Computed values

Calculations on an In₃AsS₂(001) slab [Immm] (11.9 Å slab) with TASK (remark: doubtful) yield a work function of 4.4 eV.
With HSE, we obtain for an YRhAl₄Ge₂(11-20) slab [R-3m] (10.2 Å slab) (remark: doubtful: it includes the strain energy of another functional's geometry) a surface energy of 1.3 J m⁻².